DFT results

Crystal & Theory & Remark & Result \\
\hline
vertical SbI3/phosphorene heterostructure of monolayers & r²SCAN+rVV10 with HSE06 band edges & - & conduction band step from phosphorene to SbI3 -0.188 eV \\
vertical PtSeS/WSi2N4 heterostructure of monolayers & r²SCAN+rVV10 with HSE06 band edges & - & conduction band step from WSi2N4 to PtSeS -1.638 eV \\
vertical ZrSeS/antimonene heterostructure of monolayers & r²SCAN+rVV10 with HSE06 band edges & unreliable, as it has next to no gap & conduction band step from antimonene to ZrSeS -1.265 eV \\
vertical SnS/Sb2Te3 heterostructure of monolayers & r²SCAN+rVV10 with HSE06 band edges & - & conduction band step from Sb2Te3 to SnS 1.406 eV \\
vertical MoSi2N4/GeSe heterostructure of monolayers & r²SCAN+rVV10 with HSE06 band edges & - & conduction band step from GeSe to MoSi2N4 -0.469 eV \\
vertical MoSTe/HfSeS heterostructure of monolayers & r²SCAN+rVV10 with HSE06 band edges & unreliable, as it has next to no gap & conduction band step from HfSeS to MoSTe 1.318 eV \\
MoSe2 on Mo0.75W0.25Te2 & r²SCAN+rVV10 with HSE06 band edges & - & conduction band step from Mo0.75W0.25Te2 to MoSe2 -0.087 eV \\
vertical arsenene/WSi2N4 heterostructure of monolayers & r²SCAN+rVV10 with HSE06 band edges & - & conduction band step from WSi2N4 to arsenene -0.553 eV \\
vertical MoxW1−xSe2 (x = 0.25)/PtSTe heterostructure of monolayers & r²SCAN+rVV10 with HSE06 band edges & - & conduction band step from PtSTe to Mo0.25W0.75Se2 0.192 eV \\
vertical GeH/MoSSe heterostructure of monolayers & r²SCAN+rVV10 with HSE06 band edges & - & conduction band step from MoSSe to GeH 0.488 eV \\
vertical TiNBr/MoS2 heterostructure of monolayers & r²SCAN+rVV10 with HSE06 band edges & - & conduction band step from MoS2 to TiNBr -1.206 eV \\
phosphorene on HfS3 & r²SCAN+rVV10 with HSE06 band edges & - & conduction band step from HfS3 to phosphorene 0.813 eV \\